When Ca_Mg in calcium magnesium disilicate (space group C2/c) (in the growth environment that most promotes this defect) is calculated with r²SCAN with HSE06 band edges, the energy of formation for net charge +1 with the electron chemical potential at the VBM is -1.18 eV and the energy of formation for net charge 0 with the electron chemical potential at the VBM is 0.03 eV.

When La4GaN2 (space group Cmcm) is calculated with r²SCAN, the mean atomic volume is 23.8 Å³/atom.

When Mn₃Pd₃Pt₂ (space group Cmmm) is calculated with r²SCAN+SOC, the platinum orbital moment m_orb for S ∥ c is -0.004 Bohr magnetons.

We ran HSE06+SOC on AlTi₄N₃ MAX phase and found that its Seebeck coefficient at zero doping and T = 300 K is 4 μV K⁻¹.